DFT results

Within PBEsol0, YScLa2O6 in P-3m1 is found to have a theoretical energy gap of 3.66 eV. Within PW91, Li2MnN2 in P-3m1 is found to have a theoretical energy gap of 0.55 eV.